Simulation summary

DFT-PBEsol run on yttrium beryllium silicide (YBeSi) in No. 194, (112̄8) slab finished: WF = 3.7 eV
Boltzmann equation in PET-MAD, on a structure that the potential relaxed and DFT didn't run on gallium monophosphide in No. 216, temperature: 300 finished: proportion of lattice thermal conductivity due to interband phonon tunnelling at room temperature (Boltzmann transport, machine-learned interatomic potential) = 0.72 %, Γ_4ph/Γ_total of heat-carrying modes (300 K, BTE, ML potential) = 18.9 %, phonon mean free path at which the normalized cumulative κL reaches 0.5 (BTE with an MLFF, T = 300 K) = 630.9 nm, lattice thermal conductivity along the a axis at room temperature from the Boltzmann transport equation with a machine learning interatomic potential = 88.66 W/m-K, κL along b at room temperature (BTE, MLIP) = 88.66 W/m-K, lattice thermal conductivity along [001] at room temperature obtained by solving the BTE with MLIP force constants = 88.66 W/m-K [measured: thermal conductivity 75.2 W/(m K) (300 K), thermal conductivity 110 W/(m K) (zincblende, 298 K)]
ensemble Monte Carlo (on r²SCAN's valleys corrected by HSE06) run on gallium selenide (Ga₂Se₅) in No. 87, bands: hse06, direction: fastest, kelvin: 300, field: 100, length: 50 (remark: with couplings borrowed from higher states) finished: peak drift velocity vp of electrons = 0.48 10⁷ cm/s, field required for 90% of maximum electron velocity = 49 kV/cm, electron velocity roll-off from the peak field Ep to 2E_p = 2 %, electron drift velocity at 100 kV/cm = 0.49 10⁷ cm/s, average electron energy at 100 kV/cm = 0.103 eV, electron v_avg from x = 0 to 50 nm under an applied field of 100 kV/cm = 0.51 10⁷ cm/s
r²SCAN+rVV10 run on mercury tantalum selenide (Hg₂Ta₃Se₆) in No. 160, (0001) slab finished: surface energy σ = 0.2 J/m2
DFT-PBEsol run on manganese iron aluminum nitride (MnFeAl₄N₆) in No. 160 finished: calculated density = 4.14 g/cc, energy above the convex hull of competing phases = 84 meV per atom, N(EF) = 0.23 per eV per atom
Boltzmann equation in r²SCAN+rVV10 run on 2H-molybdenum(IV) sulfide finished: relative coherence contribution to the lattice thermal conductivity at room temperature (BTE, r2SCAN) = 0.06 %, κL,max/κL,min (r2SCAN+vdW, 300 K) = 23.1, minimum principal component of κph(300 K) from the BTE at the r²SCAN level = 4.34 W/m-K, mean relative phonon linewidth at room temperature (dispersion-corrected r2SCAN) = 0.2 %, lattice thermal conductivity (κxx + κyy + κzz)/3 at room temperature (r2SCAN, BTE) = 68.20 W/m-K [measured: thermal conductivity 52 W/(m K) (298 K, few-layer)]
DFT (r2SCAN) run on indium niobium sulfide (InNb₆S₈) in No. 147 finished: enthalpy of formation = -1.2 eV atom⁻¹
DD-RSH-CAM with spin-orbit coupling run on mercury beryllium iodide (HgBe₄I₁₀) in No. 1 finished: calculated DD-RSH-CAM Eg(min. direct) − Eg(fundamental) = 0.00 eV
DFT (r2SCAN) run on LuBi3O6 in P21/c, (010) surface finished: surface energy σ = 0.6 J/m2
r²SCAN0 run on sodium holmium tetrafluoride in No. 15 (remark: 4f moments left out) finished: net spin moment = 0.0 μB/atom
DFT (r2SCAN) run on Bi₃SbO₇ in No. 2 finished: rigidity modulus = 45 GPa, Young's modulus E = 115 GPa
Boltzmann equation in r²SCAN+U run on calcium copper tungsten oxide (Ca₂CuWO₆) in No. 2, temperature: 300 (remark: without scattering by spins) finished: r2SCAN+U direction-averaged lattice thermal conductivity κL at room temperature = 3.45 W/m-K, r2SCAN+U BTE phonon thermal conductivity κph in the direction of poorest heat conduction at room temperature = 2.38 W/m-K, ratio of κph along the most conductive direction to that along the least conductive (300 K, Boltzmann equation, r²SCAN+U) = 1.71
r²SCAN+rVV10 run on SiTeS in No. 14 finished: volume = 29 A^3/atom
hybrid DFT (HSE06) run on Sn4WO11 in P21/c finished: calculated Eg^SOC = 3.65 eV
DFT (r2SCAN) run on Mg3Rh4Al in R-3m finished: rigidity modulus = 78 GPa, Young's modulus E = 199 GPa
DFT (r2SCAN) run on Nb₃W intermetallic in No. 65, (0 2 1) slab finished: surface energy σ = 2.6 J/m2
r²SCAN+rVV10 run on silver magnesium aluminum selenide (Ag₆Mg₇Al₄Se₁₆) in No. 217 finished: net spin moment = 0.0 μB/atom
DFT (r2SCAN) run on Re4Al3 in R-3, (14-50) surface finished: WF = 4.7 eV
r²SCAN+rVV10 run on silver magnesium indium sulfide (AgMg₂InS₄) in No. 65 finished: rigidity modulus = 43 GPa, Young's modulus E = 110 GPa
AMSET without the carriers' screening of phonons (r²SCAN's bands fitted to HSE06's, with spin-orbit coupling) run on AgGaTe2 in Pna21, temperature: 900, bands: hse06, carriers: electrons, doping: 19 finished: ratio of POP to total scattering rate for electrons in the pristine crystal at T = 900 K = 89 %, intrinsic electron–polar-phonon scattering rate at 900 K = 45.9 per ps, S (AMSET, ne = 10¹⁹ cm⁻³, T = 900 K) = -173 μV K⁻¹
r²SCAN+rVV10 run on lithium silver lead bromide (Li₂Ag₄PbBr₈) in No. 12 finished: enthalpy of formation = -0.9 eV atom⁻¹
DFT (r2SCAN) run on NaCl-type protactinium mononitride finished: enthalpy of formation = -1.8 eV atom⁻¹
DFT (r2SCAN) run on rubidium niobate in No. 227 finished: enthalpy of formation = -2.7 eV atom⁻¹
DFT (r2SCAN) run on KTaSb2O6 in P-3m1 finished: bulk modulus B0 = 35 GPa
r²SCAN+rVV10 run on Y₂TeI₂ in No. 166 finished: volume = 34 A^3/atom
DFT (r2SCAN) run on Cu₃Zn₂Ga intermetallic in No. 123 finished: spin polarization of the current (negative for minority spin) = 0.00 %, min. plasma freq. over all directions = 8.12 eV, largest plasma energy ħω_p along any direction = 8.79 eV, resistivity × mean free path (ρλ) = 9.0 10⁻¹⁶ Ω m², ρλ along the best axis = 8.5 10⁻¹⁶ Ω m², ρ0λ along the worst transport axis = 10.0 10⁻¹⁶ Ω m²
r²SCAN+rVV10 run on AgScP₂S₆ in No. 163 finished: bulk modulus B0 = 31 GPa
DFT (r2SCAN) run on Cu2ZnBSe3Cl in Pmn21, (110) surface finished: surface energy σ = 0.2 J/m2
a photodiode's simulation (drift-diffusion from r²SCAN+rVV10 and HSE06, with an input set by hand) run on NaSbTeO6 in P321, wavelength: 248, thickness: 2000, diameter: 80, bias: 5, gap: HSE06, bands: semilocal, shift: 0.97 (remark: with an input set by hand) finished: photodiode 3 dB bandwidth = 4.32 GHz, photodiode quantum efficiency (QE) at 248 nm = 99 %, product of 3 dB bandwidth and QE = 4.27 GHz, saturation photocurrent per unit area = 236.8 A/cm²
hybrid DFT (HSE06) run on cesium tin chloride (Cs₂SnCl₄) in No. 42 finished: calculated Eg = 2.5 eV
r²SCAN+U run on copper cobalt aluminum oxide (Cu₃Co₂AlO₆) in No. 193 finished: highest Γ-point phonon frequency without LO–TO splitting = 769 1/cm, strongest IR peak intensity normalized to the sum of all IR intensities = 48 %, IR intensity of the strongest mode = 2492 km/mol per formula unit, total IR intensity per unit volume = 43.79 km/mol per Å³, strongest IR peak wavenumber = 587 1/cm
DFT (r2SCAN) run on terbium yttrium nitride (Tb₄YN₃) in No. 160 finished: enthalpy of formation = -1.4 eV atom⁻¹